ZnNi2O4 (P1)
functional: r2SCAN+U
mean Bader basin volume (Zn): 10.1 Å³
mean Bader basin volume (Ni): 7.7 Å³
mean Bader basin volume (O): 10.9 Å³

AcLaNa$_2$Se$_4$ (P2/m)
functional: r2SCAN+rVV10
mean Bader basin volume (Na): 10.1 Å³
mean Bader basin volume (La): 22.2 Å³
mean Bader basin volume (Ac): 25.4 Å³
mean Bader basin volume (Se): 41.1 Å³

Cu$_4$Ni$_3$Hf$_2$ (C2/m)
functional: r2SCAN
mean Bader basin volume (Hf): 13.4 Å³
mean Bader basin volume (Ni): 12.2 Å³
mean Bader basin volume (Cu): 13.4 Å³

LaSr$_2$Se$_3$ (C2/m)
functional: r2SCAN+rVV10
mean Bader basin volume (Sr): 19.4 Å³
mean Bader basin volume (La): 23.6 Å³
mean Bader basin volume (Se): 37.9 Å³

In$_9$Ag$_2$Ba (P6/mmm)
functional: r2SCAN
mean Bader basin volume (Ba): 32.8 Å³
mean Bader basin volume (Ag): 21.1 Å³
mean Bader basin volume (In): 28.0 Å³

ZnCeBa$_2$S$_5$ (Cmc2$_1$)
functional: r2SCAN+rVV10
mean Bader basin volume (Ba): 26.0 Å³
mean Bader basin volume (Ce): 18.4 Å³
mean Bader basin volume (Zn): 13.4 Å³
mean Bader basin volume (S): 30.2 Å³

MnRh$_2$Si (P4/mmm)
functional: r2SCAN
mean Bader basin volume (Rh): 16.0 Å³
mean Bader basin volume (Mn): 9.5 Å³
mean Bader basin volume (Si): 11.5 Å³

Sn$_2$Mg$_6$Ge (Immm)
functional: r2SCAN
mean Bader basin volume (Mg): 7.9 Å³
mean Bader basin volume (Sn): 59.5 Å³
mean Bader basin volume (Ge): 52.6 Å³

AcBaCsCl$_6$ (P-31c)
functional: r2SCAN+rVV10
mean Bader basin volume (Cs): 39.4 Å³
mean Bader basin volume (Ba): 28.2 Å³
mean Bader basin volume (Ac): 24.9 Å³
mean Bader basin volume (Cl): 39.3 Å³

GaScZn$_3$O$_6$ (R3m)
functional: r2SCAN
mean Bader basin volume (Zn): 10.4 Å³
mean Bader basin volume (Sc): 8.6 Å³
mean Bader basin volume (Ga): 7.8 Å³
mean Bader basin volume (O): 13.1 Å³

NbTiB$_3$ (Cmcm)
functional: r2SCAN
mean Bader basin volume (Ti): 8.4 Å³
mean Bader basin volume (Nb): 12.9 Å³
mean Bader basin volume (B): 9.1 Å³

La2Cu7Al (P-4m2)
functional: r2SCAN
mean Bader basin volume (La): 21.8 Å³
mean Bader basin volume (Cu): 16.9 Å³
mean Bader basin volume (Al): 11.8 Å³

BaTm2NiO5 (Immm)
functional: r2SCAN+U
mean Bader basin volume (Ba): 22.5 Å³
mean Bader basin volume (Tm): 12.2 Å³
mean Bader basin volume (Ni): 8.3 Å³
mean Bader basin volume (O): 12.7 Å³

Ir6Al2B (Fm-3m)
functional: r2SCAN
mean Bader basin volume (Ir): 17.9 Å³
mean Bader basin volume (Al): 5.1 Å³
mean Bader basin volume (B): 4.5 Å³

RuSi$_{64}$ (P-43m)
functional: r2SCAN
mean Bader basin volume (Ru): 17.9 Å³
mean Bader basin volume (Si): 19.9 Å³

DyFe6Ge6 (Cmcm)
functional: r2SCAN
mean Bader basin volume (Dy): 15.0 Å³
mean Bader basin volume (Fe): 11.7 Å³
mean Bader basin volume (Ge): 16.6 Å³